(0001) face of wurtzite-structure ZnO after hydroxylation, carrying 5.6 OH bridges per nm², surface Zn atom (bonded to 3 O, and to N of the adsorbate; 1.6 Å below the adsorbate-free surface's top heavy atom) beside intact adsorbed aniline, coverage 0.92 per nm² by r²SCAN ΔSCF on r²SCAN+rVV10 geometries (remark: the slab has an unscreened polarization field; the slab's own field lowers the top's lines by roughly 0.2 eV against the substrate's; a bond of the surface opens) -> Zn 2p3/2 BE shift from the substrate signal 0.19 eV, ΔBE_initial(Zn 2p3/2) vs. substrate peak 0.24 eV
bare amorphous InGaZnO4, surface Zn atom (bonded to 3 O, and to O of the adsorbate; 1.7 Å below the adsorbate-free surface's top heavy atom) beside intact adsorbed HCOOH, coverage 0.86 per nm² by r²SCAN ΔSCF on r²SCAN+rVV10 geometries (remark: its lab check passed, but had no case like this; one small patch, and a learned potential made the glass; at best metastable, as a reacted form is lower) -> Zn 2p3/2 BE shift from the substrate signal 0.45 eV, ΔBE_initial(Zn 2p3/2) vs. substrate peak 0.26 eV, ΔBE_final(Zn 2p3/2) vs. substrate peak 0.19 eV